Crystal  System  Functional  Remark  Result
pristine Ru(0001)  band of the rock of CH3 bonded to Ru and Si (mixed with the rock of CH3 bonded to Si; the 3rd highest in wavenumber of 3 such; 3 modes per cell) at the reacting site before the step Cl* + SiMe3* → SiMe3Cl (earlier: SiMe3Cl dissociates at its bond to Cl), computational cell 1.0 nm² in area  r2SCAN+rVV10  -  share of the named motion in the band 67 %
Mg-doped rutile TiO₂ with 1 Mg replacing Ti and 1 O vacancy per 8 formula units  single-domain (101) thin film coherent with RuO₂, at 0 K and constant strain, energetically preferred among sampled configurations, P1 structure, axes of the rutile parent cell  r2SCAN+rVV10 with PBEsol's Born charges and ε∞  this method missed its lab check; for one orientation of the dopants; r2SCAN+rVV10 missed a lab check of how strain shifts anatase's soft mode; undoped rutile TiO2 comes out much too soft  polarization induced by 1 MV/cm (normal to the film, in the softer sense) 6.71 μC/cm²; energy density stored at 1 MV/cm (normal to the film, in the softer sense) 3.34 J/cm³